{"compound": "Ca2Pb4S2Se3Te", "space_group": "Pmm2", "method": "N12-SX", "calculated energy gap [eV]": 1.3}
{"compound": "intermetallic MoNi2", "space_group": "Cmcm", "system": "(001) surface, thickness t = 10.4 Å", "method": "r2SCAN", "calculated energy gap [eV]": 0.0}
{"compound": "indium aluminum selenide (InAlSe2)", "space_group": "R3m", "system": "(11-20) surface, thickness t = 3.7 Å", "method": "HISS", "calculated energy gap [eV]": 1.6}
{"compound": "K5RbBr6", "space_group": "Cm", "method": "HSE06", "calculated energy gap [eV]": 5.3}